{"formula": "cubic Pb3HgS4", "sg": "No. 215", "xc": "PBEsol", "remark": "doubtful: the cell and its end members may not have kept one structure", "ΔE_mix vs. F-43m HgS and F-43m PbS [meV atom⁻¹]": 29.40}
{"formula": "cubic PbHg3S4", "sg": "No. 215", "xc": "LDA", "remark": "doubtful: the cell and its end members may not have kept one structure", "ΔE_mix vs. F-43m HgS and F-43m PbS [meV atom⁻¹]": 13.99}
{"formula": "tetragonal PbHgS2", "sg": "No. 115", "xc": "RPA@r2SCAN", "remark": "doubtful: the cell and its end members may not have kept one structure", "ΔE_mix vs. F-43m HgS and F-43m PbS [meV atom⁻¹]": 28.16}